Computed values

1. Ta6O13(TeO3)2 (space group P63/m), Te_Ta, at the allowed chemical potentials that minimize its formation energy: r²SCAN+rVV10 with HSE06 band edges E_form (E_F at midgap) 0.62 eV
2. CaLu2O4 (space group Pnma), Cl_O, growth environment most conducive to this defect, lattice site 4c (0.08, 0.25, 0.58): r²SCAN with HSE06 band edges (remark: further charges may be stable) E_form (E_F at midgap) 0.38 eV
3. GaAlO3 (space group Pna21), Mg_Ga, Wyckoff 4a (0.18, 0.84, 0.19), at the chemical potential limit that most favors the defect: r²SCAN with HSE06 band edges (remark: further charges may be stable) E_form (E_F at midgap) 0.46 eV
4. Sr4AlNbO8 (space group P21/c), Al on Nb's site, in the growth that favours it most: r²SCAN with HSE06 band edges (remark: further charges may be stable) E_form (E_F at midgap) 0.23 eV